DFT results

Formula; Symmetry; System; Functional; Remark; Result; experiment
F6 Hg1 Pb2(100) slab; Immm, orthorhombic; 8.2 Å film; DFT-r2SCAN; -; electron affinity 3.3 eV; -
CaPd4P2; P42/mnm; (001) surface, 9.2 Å film; DFT-PBEsol; -; DOS near EF (about ±0.2 eV) 0.572 states/eV per atom; -
Ag12 Ge1 O16 S2 Sn1; I-4m2, tetragonal; -; MACE-MPA-0 (machine-learned potential); -; ΔHf -0.8 eV atom⁻¹; -
Ag2 La4 O1; I4/mmm, tetragonal; -; DFT-PBEsol; -; wavenumber of the lowest-lying optical phonon at the Brillouin zone centre (negative if imaginary) 54.85 1/cm; -
Mo1 Se1 Te1; Pnnm, orthorhombic; sheet, 2 layers; rVV10; -; energy of cleavage 0.5 J/m²; -
Mo3 N1 Zn2; P4_132, cubic; O incorporated on the N sublattice, 1 in 4; DFT-HSE06; -; calculated HOMO-LUMO gap 0.000 eV; -
L12 Ni3Ge; -; -; DFT-PBEsol; -; DOS near EF (about ±0.4 eV) 0.686 states/eV per atom; -
Fe2 Ga1 Ti3; P4/mmm, tetragonal; -; DFT-r2SCAN; -; calculated electronic band gap 0.0 eV; -
In1 P1 Y2; R-3m, rhombohedral; neutral Y antisite on the In site, 28-atom cell; DFT-HSE06; -; DOS near EF (about ±0.4 eV) 0.441 states/eV per atom; -
Ir1 Ni1 Y2(010) slab; P2_1/m, monoclinic; 4.1 Å film; DFT-r2SCAN; -; electron work function 3.2 eV; -
Co2 Hf3 Sc2; P-1, triclinic; -; WC; -; DOS near EF (about ±0.4 eV) 1.122 states/eV per atom; -
sodalite-type zinc oxide; -; neutral O self-interstitial, 24-atom cell, Zn-rich; DFT-HSE06; doubtful: it includes the strain energy of another functional's geometry; formation enthalpy 4.5 eV; -
CsRbLiDyBr6; Pmmm; -; r2SCANh; -; maximum atom-resolved spin moment 4.855 Bohr magnetons; -
calcium zirconate (CaZrO3); R-3, rhombohedral; (10-11) face, 9.2 Å film; DFT (LDA); -; electron affinity 1.8 eV; -
marcasite-type osmium ditelluride(100) slab; -; 5.3 Å film; MS-PBEl; doubtful: it includes the strain energy of another functional's geometry; surface energy σ 1.7 J/m²; -
CASN (CaAlSiN3); P2_1, monoclinic; (100) face, 9.8 Å film; DFT-HSE06; -; calculated electronic band gap 3.3 eV; bulk CaAlSiN3 (Cmc21): optical gap = 5.3 eV (powder, absorption edge, approximate, diffuse reflection)
Co1 Ge1 Ti1; P31m, trigonal; Pd incorporated on the Ge sublattice (next to 3 Co and 6 Ti), 1 in 9; DFT (LDA); -; "DOS near EF (about ±0.4 eV) 0.871 states/eV per atom; electron spin polarization in an energy window around EF -2.47 %; net spin magnetic moment per cell 4.599 Bohr magnetons; maximum atom-resolved spin moment 0.882 Bohr magnetons"; -
CrB-type manganese monoboride; -; C incorporated on the B sublattice, 25% C; WC; -; "DOS near EF (about ±0.4 eV) 0.596 states/eV per atom; electron spin polarization in an energy window around EF 8.30 %; net spin magnetic moment per cell 6.601 Bohr magnetons; maximum atom-resolved spin moment 1.640 Bohr magnetons"; -
As2 O2 Sr2 Zn3(100) slab; I4/mmm, tetragonal; 6.1 Å film; DFT-HSE06; -; surface energy σ 0.9 J/m²; -
Hf1 Ni1 Zn11; P-1, triclinic; neutral vacant Zn site (next to 2 Ni and 8 Zn), 26-atom cell; HISS; -; DOS near EF (about ±0.4 eV) 0.269 states/eV per atom; -
Au1 Ga1 Zn4; P4/mmm, tetragonal; -; DFT-PBEsol; -; atomic volume 15 Å^3/atom; -
molybdenum dioxide (MoO2); Fm-3m, cubic; (111) face, 8.5 Å film; DFT-HSE06; doubtful: two programs disagree under PBEsol; calculated electronic band gap 2.4 eV; -
Al6 Ta1; -; (101) film, about 8 Å thick ({771} on the underlying cubic axes), with Cu for the outermost Al; DFT-r2SCAN; -; calculated electronic band gap 0.0 eV; -
Cd1 O6 Sn1 W1(100) slab; P4_2nm, tetragonal; 4.8 Å film; DFT-PBEsol; -; ionization potential 7.4 eV; -